First-principles data

HSE06 gives CoNi2Pt in #123 (remark: doubtful: the cell isn't fully relaxed; without LO-TO splitting) a highest-frequency Γ mode without LO–TO splitting of 248 1/cm.